{"compound": "low-cristobalite SiO2(101) with 4.9 single silanol groups per square nanometre", "system": "reaction O-Cr(C5H5)* + H2O → O-Cr(OH)* + CpH (co-reactant's ligand exchange; following O-H* + CrCp2 → O-Cr(C5H5)* + CpH; the grafted Cr is bonded to one O and one OH of the surface), 1.63 nm² cell", "method": "transition-state theory on ωB97M-V//r2SCAN+rVV10", "remark": "r2SCAN+rVV10 missed its lab check on barriers; a lower path may exist; the products lie above the transition state", "log10(rate/s⁻¹) per free site from the gas at 1 Torr, 100 °C": -4.3, "log10(rate/s⁻¹) per free site from the gas at 1 Torr, 200 °C": -3.3, "log10(rate/s⁻¹) per free site from the gas at 1 Torr, 300 °C": -2.5, "log10(rate/s⁻¹) per free site from the gas at 1 Torr, 400 °C": -2.0, "base-10 logarithm of the rate constant (s⁻¹) at 100 °C, with the adsorbed state as the initial state": -3.0, "base-10 logarithm of the rate constant (s⁻¹) at 200 °C, with the adsorbed state as the initial state": 0.1}
{"compound": "Ge(100)-(2×1) with H-Ge-Ge-H surface dimers", "system": "reaction Ge-H* + SiH2Cl2 → Ge-SiH2Cl* + HCl (ligand exchange on a hydrogen-ended surface), 1.28 nm² cell", "method": "transition-state theory on ωB97M-V//r2SCAN+rVV10", "remark": "not checked against measurements", "log10(rate/s⁻¹) per free site from the gas at 1 Torr, 100 °C": -19.3, "log10(rate/s⁻¹) per free site from the gas at 1 Torr, 200 °C": -14.8, "log10(rate/s⁻¹) per free site from the gas at 1 Torr, 300 °C": -11.8, "log10(rate/s⁻¹) per free site from the gas at 1 Torr, 400 °C": -9.7, "base-10 logarithm of the rate constant (s⁻¹) at 100 °C, with the adsorbed state as the initial state": -12.5, "base-10 logarithm of the rate constant (s⁻¹) at 200 °C, with the adsorbed state as the initial state": -7.1}